Computed values

crystal & symmetry & system & method & mean distance from N to 3 Si neighbours (for the defect's N, 64-site cell, one k-point) [Å] \\
\hline
diamond cubic Si & Fd-3m & Ge on Si's site next to N on Si's site, charge 0, C3v symmetry & HSE06 at r2SCAN's lattice & 1.850 \\